First-principles data

When Ga-site-doped GaAs (F-43m) with 6.9×10²⁰ Hg atoms per cm³ (3.12% of that sublattice) (periodically doped with neutral impurities, r2SCAN cell parameters from before doping, excluding SOC) is calculated with LAK on r2SCAN geometries (remark: not checked against measurements), the cell volume times rms matrix element of the dopant potential between valence states separated by 0.55 Å⁻¹ and lying 0.27 eV from the band edge is 120 eV Å³.

When GaAlAs2 (P-4m2) with Zn on 12.5% of the Ga sites (1.4×10²¹ cm⁻³) (ordered alloy, periodic array of neutral dopants, at the undoped r2SCAN lattice, no spin-orbit coupling) is calculated with r²SCAN (remark: not checked against measurements), the cell volume times rms matrix element of the dopant potential between valence states separated by 0.78 Å⁻¹ and lying 0.23 eV from the band edge is 63 eV Å³.

We ran r²SCAN on AlSb (F-43m) with Ge on 3.12% of the Sb sites (5.4×10²⁰ cm⁻³) (periodic array of neutral dopants, at the undoped r2SCAN+rVV10 lattice, no spin-orbit coupling) (remark: not checked against measurements) and found that its cell volume times rms matrix element of the dopant potential between valence states separated by 0.51 Å⁻¹ and lying 0.21 eV from the band edge is 38 eV Å³.